ωB97M-V/C-PCM//B3LYP-D4 gives the aqueous oxidation of the Si-Si bond of SiH2(OH)-Si(SiH3)2GeH3 (a cluster model of SiGe) by peracetic acid (etchant conc. 1 M, 3 added explicit waters, alternate to the lowest path located, single-step oxidation mechanism) (remark: this method missed its lab check) a Δ‡G at 25 °C (greatest increase from the reactants or any preceding local minimum) of 106.4 kJ/mol. r2SCAN-D4/SMD//B3LYP-D4 predicts that aqueous-phase Si–O bond scission in the SiO2 model cluster SiF3-OSi(OH)3 by H2O with the assistance of H2PO4⁻ (3 additional explicit H₂O, etchant at 1 mol L⁻¹, alternative pathway (associative) rather than the lowest found) (remark: this method missed its lab check; the vibrations don't confirm a saddle) has a Δ‡G at 25 °C (greatest increase from the reactants or any preceding local minimum) of 51.4 kJ/mol.